Simulation summary

Task: estimate the r2SCAN meta-GGA result for the (100) AsCuSe surface in No. 60 (top layer CuSe, then As).
Answer: surface energy 0.3 J/m²